single Sr atom on S-deficient freestanding monolayer 1T-HfS₂, with a closest pair of S atoms removed from the top and bottom surfaces, where the atom settles on the sheet | r2SCAN+rVV10 | Bader charge of Sr 1.47 e | shortest Sr-S distance 2.82 Å | shortest Sr-Hf distance 3.54 Å
tetragonal SrTiO₃, La_{Sr}-V_{O} associate, charge +3, on the O site with 2 Ti at 1.96 Å and 4 Sr at 2.67 to 2.85 Å, atom: Sr with 12 O at 2.62 to 3.07 Å, 4.8 Å from the defect | DFT-r2SCAN | Bader charge of Sr (ground state) 1.64 e | change in the Bader charge of Sr (from the perfect crystal) 0.01 e